DFT results

Calculations on Al3GaS6 in R-3 with PBEsol yield a density of 3.180 g/cm3, a mean NN distance of 2.389 Å, a cell parameter a of 5.995 Å, a lattice parameter c of 17.26 Å and an avg. NN distance at the S site (4 neighbors) of 2.421 Å.